r2SCAN0 run on C4O6 (P21/c, #14) finished: theoretical smallest direct gap = 5.843 eV
TPSSh run on Hf4ZrS6Se4 (P3m1, #156), pressure: 2 GPa finished: theoretical smallest direct gap = 1.865 eV
SCAN run on Pb2Y2ZnW2O12 (R-3, #148) finished: theoretical smallest direct gap = 2.913 eV
LDA run on BaAl2Ga2O7 (P63/m) finished: theoretical smallest direct gap = 3.993 eV